Ga3AlP3As (space group No. 156) / HSE06 hybrid DFT / calculated widest gap near the Fermi level: 1.938 eV / calculated gap between filled and empty levels: 1.938 eV